Simulation summary

According to PET-OMat-S (machine-learned potential), ordered InP0.25As0.75 (R3m, No. 160) has a shear modulus (Hill average) of 27.05 GPa, a Young's modulus (Hill average) of 68.79 GPa, an elastic constant C11 of 91.64 GPa, an elastic constant C12 of 31.68 GPa, an elastic constant C13 of 26.56 GPa and an elastic constant C33 of 99.38 GPa.
At the PET-OMat-S (machine-learned potential) level, L12 AgAu3 (Pm-3m, No. 221) shows a shear modulus (Hill average) of 17.55 GPa, a Young's modulus (Hill average) of 50.25 GPa, an elastic constant C11 of 135.6 GPa, an elastic constant C12 of 115.9 GPa, an elastic constant C44 of 25.85 GPa and a Poisson's ratio (Hill average) of 0.432.
At the PET-OMAD-S (machine-learned potential) level, ordered In0.25Ga0.75As0.25Sb0.75 (R3m, No. 160) shows a shear modulus (Hill average) of 25.71 GPa, a Young's modulus (Hill average) of 65.67 GPa, an elastic constant C11 of 87.94 GPa, an elastic constant C12 of 31.48 GPa, an elastic constant C13 of 27.34 GPa and an elastic constant C33 of 94.08 GPa.
At the PET-OMat-S (machine-learned potential) level, zinc-blende Si0.5Ge0.5 shows a shear modulus (Hill average) of 53.24 GPa, a Young's modulus (Hill average) of 128.3 GPa, an elastic constant C11 of 125.0 GPa, an elastic constant C12 of 46.09 GPa and an elastic constant C44 of 65.08 GPa.